DFT results

When a shorted capacitor of polar (Pca21) Hf0.5Zr0.5O2 (001) between Ti-ended TiN(111) electrodes (8 cation planes thick, ordered alloy, rock-salt TiN strained to fit the film, abrupt single-domain model, polarization counted from cubic fluorite, with 1/2 O added and 1/2 H added for each outermost cation at its top interface, polarized away from the top interface) is calculated with r2SCAN+rVV10 (remark: not checked against measurements; the film became distorted at an interface; the reference film became distorted at an interface), the shift of the top interface's electron barrier from the stoichiometric interface's is -0.15 eV.
We ran HSE06 hybrid DFT on substitutional tin on the phosphorus site in zinc-blende gallium monophosphide (in its lowest form at each charge) (remark: not checked against measurements) and found that its transition level above valence band (0/-1) is 0.54 eV, its pressure coefficient of the transition level's height above the valence band (0/-1) is -2 meV/GPa and its pressure coefficient of the transition level's depth below the conduction band (0/-1) is -18 meV/GPa.